{"formula": "ZrWC2", "sg": "No. 25", "case": "uniaxially strained by -2% along [001]", "xc": "DFT-r2SCAN", "calculated band gap [eV]": 0.00}
{"formula": "TaMoS2Se2", "sg": "No. 156", "case": "pressurized to 1.5 GPa", "xc": "PBE+D3(BJ)", "change in volume [%]": -2.709}